With DFT (PBEsol), we obtain for a two-dimensional crystal of GeS (germanium monosulfide) (using the GeSe cell parameters) an avg. NN distance r$_{NN}$ of 2.358 Å, a thickness excluding van der Waals radii of 2.391 Å and a mean S-site bond distance (CN = 3) of 2.492 Å. With PBE+D3, we obtain for a two-dimensional crystal of CPH$_{6}$F a hole effective mass (harmonic mean over directions) of 2.976 m₀.